Within r2SCAN, Ca2Ge2Ru in C2/m, no. 12 is found to have an energy of formation of -0.63 eV/atom.
C16H16Se4 in P21/c was studied in r2SCAN+rVV10, where its energy of formation equals 0.23 eV/atom.
Within r2SCAN, ScPtZnAl in F-43m is found to have an energy of formation of -0.85 eV/atom.
Within r2SCAN+rVV10, CeH2I3 in P-1, no. 2 is found to have an energy of formation of -1.04 eV/atom.
Ca3LaIn2 in Pmc21 was studied in r2SCAN, where its energy of formation equals -0.48 eV/atom.
Within r2SCAN+U, O12W4Y in Fmmm, no. 69 is found to have an energy of formation of -2.41 eV/atom.
Within r2SCAN, Ag4MgO8Pd3 in C2/m, no. 12 is found to have an energy of formation of -0.73 eV/atom.
BGaNa2Se4 in I-4, no. 82 was studied in r2SCAN, where its energy of formation equals -0.81 eV/atom.
Within r2SCAN, BPt5Sc in P4/mmm, no. 123 is found to have an energy of formation of -0.73 eV/atom.
C5H8N10 in P21, no. 4 was studied in r2SCAN+rVV10, where its energy of formation equals 0.09 eV/atom.
La3Ni2Rh7 in R-3m, no. 166 was studied in r2SCAN, where its energy of formation equals -0.54 eV/atom.
Within r2SCAN, Ba4Sr5 in I4/mmm is found to have an energy of formation of 0.01 eV/atom.
K2Li2O4Pu in C2/m, no. 12 was studied in r2SCAN+U, where its energy of formation equals -2.39 eV/atom.
Li2MgTeSe4 in Imma was studied in r2SCAN, where its energy of formation equals -0.88 eV/atom.
Within r2SCAN, CuMgPdPt in Pmmm, no. 47 is found to have an energy of formation of -0.52 eV/atom.
Within r2SCAN, CGeHfZr in P-6m2, no. 187 is found to have an energy of formation of -0.90 eV/atom.
Co2CuGeSn in Pmma, no. 51 was studied in r2SCAN, where its energy of formation equals 0.01 eV/atom.
Within r2SCAN, Ba3Cu17AgP6 in C2/m is found to have an energy of formation of -0.38 eV/atom.
Within r2SCAN, Ni2Cu2Ga in C2/m is found to have an energy of formation of -0.13 eV/atom.
Within r2SCAN, Au2InSn in Pm, no. 6 is found to have an energy of formation of -0.18 eV/atom.
AuCu6Ge2 in Immm, no. 71 was studied in r2SCAN, where its energy of formation equals 0.10 eV/atom.
AlIn6Mg5 in Immm, no. 71 was studied in r2SCAN, where its energy of formation equals -0.08 eV/atom.
GaNSbY4 in Cmcm, no. 63 was studied in r2SCAN, where its energy of formation equals -1.14 eV/atom.
BaO4Yb2 in Pnma, no. 62 was studied in r2SCAN, where its energy of formation equals -3.29 eV/atom.